Simulation summary

| compound | case | method | remark | quadrupole coupling C_Q of ⁷¹Ga [MHz] | field-gradient asymmetry η |
|---|---|---|---|---|---|
| melt-quenched amorphous InGaZnO4 (quench rate 3 K/ps) | Ga atom (neighbours O at 1.88, 1.91, 2.06 and 2.08 Å; H at 1.60 Å; nearest metal Ga at 3.05 Å; 1.58 Å from the defect) at an O vacancy holding two H (charge 0; as two H on metals; the missing O was bonded to 3 Ga; nearest metals Ga at 1.6 Å, Ga at 2.1 Å, Ga at 2.8 Å, Ga at 2.9 Å and Zn at 3.3 Å) | r²SCAN | such values missed their lab check; a learned potential made the glass; includes a lasting rearrangement of the glass | -25.2 | 0.29 |